Simulation summary

NiCo<sub>2</sub>Cl<sub>5</sub>Br (No. 8) | PBEsol (remark: doubtful: it includes the strain energy of another functional's geometry) | mixing enthalpy with respect to Cm Ni<sub>3</sub>Cl<sub>5</sub>Br and Cm Co<sub>3</sub>Cl<sub>5</sub>Br: 0.329 meV atom⁻¹